Relaxed structures from a DFT study of these cases:
- the reaction Mn* + Cl* + HCOOH(g) → Mn(HCOO)* + HCl(g) at a top Mn atom (originally bonded to 5 Cl) on MnCl2(10-14)
- the reaction Mn(HCOO)* + Cl* → Mn vacancy + MnCl(HCOO)(g) at a top Mn atom (originally bonded to 5 Cl) on MnCl2(10-14)
- the reaction Mn* + 2 Cl* → Mn vacancy + MnCl2(g) at a top Mn atom (originally bonded to 5 Cl) on MnCl2(10-14)
- the reaction Mn* + 2 Cl* + HCOOH(g) → Mn vacancy + MnCl(HCOO)(g) + HCl(g) at a top Mn atom (originally bonded to 5 Cl) on MnCl2(10-14)
- the etch reaction MnCl2(s) + HCOOH(g) → MnCl(HCOO)(g) + HCl(g) of bulk MnCl2 (R-3m)
- a top Mn atom (originally bonded to 5 Cl) carrying 1 HCOO (the surface has 1 Cl fewer) on MnCl2(10-14)

They can include metastable forms and reference structures, such as a clean host or a free molecule. Learned potentials proposed many of the starting structures, and made any amorphous part.

A slab (1 C, 47 Cl, 1 H, 24 Mn and 2 O atoms, net moment 120 μB), relaxed in r2SCAN+rVV10 with the first 18 atoms held:
75
Lattice="13.1473 0 0 5.2802 12.0403 0 0 0 27.5" pbc="T T F"
Cl 13.055 0.14 6
Cl 2.979 2.147 6
Cl 6.051 4.154 6
Cl 9.121 6.161 6
Cl 12.193 8.168 6
Cl 15.264 10.174 6
Cl 8.175 0.903 6.336
Cl 11.246 2.909 6.336
Cl 14.317 4.916 6.336
Cl 4.241 6.923 6.336
Cl 7.312 8.93 6.336
Cl 10.383 10.937 6.336
Mn 10.707 0.38 6.488
Mn 13.779 2.386 6.488
Mn 3.703 4.393 6.488
Mn 6.774 6.4 6.488
Mn 9.845 8.407 6.488
Mn 12.916 10.414 6.488
Mn 8.019 1.14 8.829
Mn 11.105 3.132 8.831
Mn 14.17 5.137 8.83
Mn 4.089 7.162 8.83
Mn 7.15 9.184 8.838
Mn 10.215 11.184 8.837
Cl 10.531 0.654 8.926
Cl 5.535 1.583 8.895
Cl 13.608 2.651 8.929
Cl 8.631 3.58 8.873
Cl 3.523 4.666 8.926
Cl 11.691 5.582 8.86
Cl 6.59 6.69 8.922
Cl 14.756 7.583 8.874
Cl 9.651 8.7 8.924
Cl 4.675 9.617 8.894
Cl 12.724 10.7 8.922
Cl 7.736 11.632 8.918
Cl 6.089 4.147 11.34
Cl 9.125 6.167 11.349
Cl 15.252 10.139 11.342
Cl 7.969 1.229 11.385
Cl 11.051 3.243 11.391
Mn 8.577 3.669 11.432
Cl 14.089 5.23 11.392
Mn 11.616 5.696 11.408
Cl 4.025 7.246 11.385
Mn 14.693 7.667 11.433
Cl 12.185 8.166 11.351
Cl 7.081 9.264 11.4
Cl 10.166 11.28 11.401
Cl 13.033 0.141 11.528
Mn 5.49 1.674 11.461
Cl 2.989 2.163 11.521
Mn 4.611 9.697 11.458
Mn 7.671 11.727 11.488
Mn 5.94 4.466 13.774
Mn 8.97 6.429 13.792
Mn 12.008 8.413 13.794
Mn 15.018 10.402 13.775
Cl 8.45 3.913 13.933
Cl 11.492 5.883 13.927
Cl 14.517 7.879 13.934
Mn 12.845 0.148 14.023
Cl 5.49 1.9 13.997
Mn 3.045 2.349 14.015
Cl 4.399 9.774 13.997
Cl 7.574 11.878 13.951
Cl 10.444 0.604 14.107
Cl 3.603 4.728 14.102
Cl 6.643 6.699 14.315
Cl 9.677 8.665 14.309
Cl 12.692 10.655 14.317
O 13.156 1.278 15.644
O 1.884 2.516 15.634
C 14.01 2.028 16.173
H 13.838 2.297 17.226

A slab (1 C, 47 Cl, 1 H, 24 Mn and 2 O atoms, net moment 120 μB), relaxed in r2SCAN+rVV10 with the first 18 atoms held:
75
Lattice="13.1473 0 0 5.2802 12.0403 0 0 0 27.5" pbc="T T F"
Cl 13.055 0.14 6
Cl 2.979 2.147 6
Cl 6.051 4.154 6
Cl 9.121 6.161 6
Cl 12.193 8.168 6
Cl 15.264 10.174 6
Cl 8.175 0.903 6.336
Cl 11.246 2.909 6.336
Cl 14.317 4.916 6.336
Cl 4.241 6.923 6.336
Cl 7.312 8.93 6.336
Cl 10.383 10.937 6.336
Mn 10.707 0.38 6.488
Mn 13.779 2.386 6.488
Mn 3.703 4.393 6.488
Mn 6.774 6.4 6.488
Mn 9.845 8.407 6.488
Mn 12.916 10.414 6.488
Mn 8.028 1.135 8.831
Mn 11.105 3.136 8.833
Mn 14.172 5.129 8.831
Mn 4.086 7.166 8.83
Mn 10.218 11.184 8.83
Cl 10.538 0.657 8.927
Cl 5.552 1.584 8.879
Cl 13.603 2.644 8.929
Cl 8.63 3.58 8.879
Cl 3.528 4.669 8.92
Cl 11.696 5.576 8.875
Cl 6.591 6.691 8.927
Cl 14.752 7.575 8.862
Cl 9.646 8.697 8.928
Mn 7.148 9.172 8.853
Cl 4.683 9.613 8.918
Cl 12.724 10.697 8.917
Cl 7.735 11.612 8.929
Cl 6.082 4.17 11.347
Cl 12.185 8.151 11.334
Cl 15.221 10.148 11.262
Cl 7.979 1.238 11.391
Mn 5.499 1.678 11.443
Cl 3.008 2.177 11.37
Cl 11.045 3.232 11.4
Mn 8.574 3.68 11.441
Cl 14.108 5.222 11.394
Mn 11.637 5.671 11.435
Cl 9.137 6.167 11.355
Cl 4.011 7.226 11.38
Mn 14.687 7.661 11.422
Cl 10.193 11.273 11.381
Cl 7.061 9.268 11.458
Mn 4.576 9.692 11.502
Mn 7.709 11.717 11.498
Cl 13.073 0.108 11.605
O 17.173 9.693 13.566
Mn 15.055 10.42 13.676
Mn 2.893 2.451 13.819
Mn 5.925 4.44 13.784
Mn 8.983 6.431 13.795
Mn 12.006 8.447 13.772
Cl 5.436 1.945 13.942
Cl 8.447 3.925 13.948
Cl 11.494 5.908 13.935
Cl 14.512 7.901 13.924
Cl 7.809 12.007 13.962
Mn 13.039 0.431 14.084
Cl 12.723 10.701 14.208
Cl 3.59 4.707 14.304
Cl 6.626 6.698 14.29
Cl 9.671 8.676 14.309
Cl 10.611 0.509 14.353
Cl 13.718 2.682 14.459
C 4.719 9.675 14.654
O 5.296 10.665 15.12
H 4.774 8.719 15.191

A slab (1 C, 47 Cl, 1 H, 24 Mn and 2 O atoms, net moment 120 μB), relaxed in r2SCAN+rVV10 with the first 18 atoms held:
75
Lattice="13.1473 0 0 5.2802 12.0403 0 0 0 27.5" pbc="T T F"
Cl 13.055 0.14 6
Cl 2.979 2.147 6
Cl 6.051 4.154 6
Cl 9.121 6.161 6
Cl 12.193 8.168 6
Cl 15.264 10.174 6
Cl 8.175 0.903 6.336
Cl 11.246 2.909 6.336
Cl 14.317 4.916 6.336
Cl 4.241 6.923 6.336
Cl 7.312 8.93 6.336
Cl 10.383 10.937 6.336
Mn 10.707 0.38 6.488
Mn 13.779 2.386 6.488
Mn 3.703 4.393 6.488
Mn 6.774 6.4 6.488
Mn 9.845 8.407 6.488
Mn 12.916 10.414 6.488
Mn 8.014 1.139 8.834
Mn 11.102 3.133 8.831
Mn 14.171 5.143 8.832
Mn 4.091 7.154 8.828
Mn 7.156 9.175 8.836
Mn 10.228 11.18 8.84
Cl 10.521 0.654 8.924
Cl 5.537 1.58 8.908
Cl 13.608 2.66 8.926
Cl 8.629 3.577 8.886
Cl 3.523 4.664 8.927
Cl 11.692 5.578 8.88
Cl 6.595 6.684 8.923
Cl 14.758 7.586 8.882
Cl 9.66 8.695 8.926
Cl 4.678 9.602 8.872
Cl 12.729 10.696 8.925
Cl 7.758 11.62 8.913
Cl 13.039 0.137 11.334
Cl 6.087 4.145 11.343
Cl 7.964 1.225 11.401
Cl 11.051 3.228 11.403
Cl 14.102 5.231 11.398
Mn 11.634 5.679 11.439
Cl 9.139 6.157 11.363
Cl 4.029 7.249 11.384
Mn 14.7 7.669 11.444
Cl 12.194 8.16 11.364
Cl 7.091 9.263 11.397
Mn 4.616 9.687 11.429
Cl 15.251 10.158 11.354
Cl 10.172 11.273 11.417
Mn 5.479 1.674 11.479
Cl 2.982 2.148 11.515
Mn 8.576 3.663 11.45
Mn 7.692 11.718 11.497
Mn 12.793 0.364 13.745
Mn 5.915 4.477 13.772
Mn 8.97 6.431 13.802
Mn 12.021 8.424 13.804
Mn 15.05 10.426 13.792
Cl 8.437 3.919 13.948
Cl 14.541 7.903 13.946
Cl 4.436 9.906 13.93
Cl 5.441 1.92 14.009
Mn 2.975 2.376 14.02
Cl 11.503 5.887 13.951
Cl 7.481 11.894 13.967
Cl 3.574 4.755 14.068
Cl 10.455 0.627 14.302
O 13.369 2.215 14.331
Cl 6.636 6.707 14.307
Cl 9.687 8.667 14.317
Cl 12.713 10.671 14.306
C 13.806 2.538 15.48
O 1.873 2.651 15.745
H 13.076 2.734 16.278

A molecule (1 C, 1 Cl, 1 H, 1 Mn and 2 O atoms, net moment 5 μB), relaxed in r2SCAN+rVV10:
6
pbc="F F F"
Mn 0.686 0.986 0.141
Cl 1.91 2.761 0.414
O 0.174 -0.655 -1.031
C -0.671 -0.968 -0.143
O -0.809 -0.26 0.896
H -1.29 -1.863 -0.276
